r2SCAN meta-GGA run on PdNiV₂ (P4/mmm, #123) finished: plasma frequency = 4.36 eV, rms Fermi velocity = 3.16 ×10⁵ m/s, resistivity times mean free path = 8.78 ×10⁻¹⁶ Ω m², lowest plasma frequency = 4.02 eV, highest plasma frequency = 4.98 eV, resistivity times mean free path along best axis = 7.13 ×10⁻¹⁶ Ω m²
r2SCAN meta-GGA run on In₄Au₃Ca₂Ge₂ (Cmmm, #65) finished: volume = 23.4 Å³ per atom
r2SCAN meta-GGA run on GaIr₆Fe (P4/mmm, #123) finished: states at the Fermi level per eV per atom of its element (Fe 3d) = 0.46, states at the Fermi level per eV per atom of its element (Ir 5d) = 0.97, states at the Fermi level per eV per atom of its element (Ga 4s) = 0.098, states at the Fermi level per eV per atom of its element (Ga 4p) = 0.12
r2SCAN meta-GGA run on Rh₅VNb₂ (Pbam, #55) finished: largest spin moment within a sphere = 1.39 μB, best other order less best altermagnet = -14 meV per magnetic atom
r2SCAN meta-GGA run on LiRb₂BO₃ (C2, #5) finished: mean Bader basin volume (Rb) = 24.1 Å³, mean Bader basin volume (Li) = 3.0 Å³, mean Bader basin volume (B) = 1.7 Å³, mean Bader basin volume (O) = 17.5 Å³
HSE06 hybrid DFT run on MnK₃Cl₆ (P2₁/c, #14) finished: sizes of the largest moments within atomic spheres (Mn) = 3.75 μB
HSE06 hybrid DFT run on KGdS₂O₈ (P1̄, #2) finished: theoretical band gap = 7.38 eV
r2SCAN+U+rVV10 run on MnZnCl₄ (P2/m, #10) finished: volume = 21.9 Å³ per atom
r2SCAN meta-GGA run on Zn₃IrNi₂ (P3̄m1, #164) finished: nearest neighbours (Ni–Zn) = 2.44 Å, nearest neighbours (Ir–Zn) = 2.53 Å
r2SCAN meta-GGA run on AgBa₂Ge (P2₁/m, #11) finished: interband ε2 (0.5 eV) = 6.3, interband ε2 (0.75 eV) = 13, interband ε2 (1 eV) = 20, interband ε2 (1.25 eV) = 18, interband ε2 (1.5 eV) = 16, interband ε2 (2 eV) = 11
r2SCAN meta-GGA run on Ni₂Ca₂Sr (C2/c, #15) finished: formation energy = 0.04 eV per atom
r2SCAN meta-GGA run on RuCa₂N₂ (C2/m, #12) finished: field gradient Vzz (Ru) = -14.9 ×10²¹ V/m², field gradient's asymmetry (Ru) = 0.36, quadrupole coupling size (Ru) = 166 MHz, highest NQR line (Ru) = 48.6 MHz
r2SCAN+rVV10 run on SnSr₂As₂ (P4/mbm, #127) finished: resistivity times mean free path along worst axis = 26.8 ×10⁻¹⁶ Ω m²
r2SCAN shifted to the HSE06 gap run on K3PO3S (R3c) finished: refractive index at long wavelengths = 1.64, electronic permittivity = 2.68, refractive index at 589 nm = 1.66, birefringence at long wavelengths = 0.067, birefringence at 589 nm = 0.074, Abbe number = 40
r2SCAN meta-GGA run on Ra2MgPtO6 (Fm-3m) finished: magnetisation = 0.17 T, spin polarisation at Fermi level = -100 %
r2SCAN meta-GGA run on SrYAgS3 (Cmcm) finished: electron mass (along a) = 0.47 m_e, electron mass (along b) = 1.1 m_e, electron mass (along c) = 1.3 m_e
r2SCAN+rVV10 run on Sr₃Ba₃Sb₂P₄ (P6̄2m, #189) finished: electron effective mass = 0.25 electron masses
r2SCAN meta-GGA run on TeSO₄ (Cc, #9) finished: gap slope with pressure = 31.6 meV/GPa, theoretical gap slope with log volume = -0.77 eV, theoretical least direct gap slope with log volume = -0.93 eV, hydrostatic bulk modulus = 24.3 GPa
r2SCAN meta-GGA run on MnGe (P6/mmm, #191) finished: mean Bader basin volume (Mn) = 11.3 Å³, mean Bader basin volume (Ge) = 19.1 Å³
r2SCAN meta-GGA run on Zn₂Th (P6/mmm, #191) finished: mean Bader charge (Th) = 1.41 e, mean Bader charge (Zn) = -0.71 e
r2SCAN+rVV10 run on C₇H₁₅BF₃N₃O₃S (P1̄, #2) finished: field gradient Vzz (B) = 1.71 ×10²¹ V/m², field gradient's asymmetry (B) = 0.10, quadrupole coupling size (B) = 1.68 MHz, highest NQR line (B) = 0.842 MHz, field gradient Vzz (S) = 2.90 ×10²¹ V/m², field gradient's asymmetry (S) = 0.22
r2SCAN meta-GGA run on ZnLa₅Si₂ (I4/mcm, #140) finished: volume = 28.9 Å³ per atom
r2SCAN+rVV10 run on Sn₂Ba₂Sb₂As (C2/m, #12) finished: interband ε2 (3 eV) = 17, interband ε2 (5 eV) = 6.9
r2SCAN meta-GGA run on Zn₅Rh₆Zr (Cmmm, #65) finished: bulk modulus = 193 GPa